Compound & Space group & Functional & Bulk modulus [GPa] \\
\hline
Mg₅ZnS₂Te₄ & #8 & DFT-PBEsol & 43 \\
In3BSbAs3 & R3m & DFT-PBEsol & 61 \\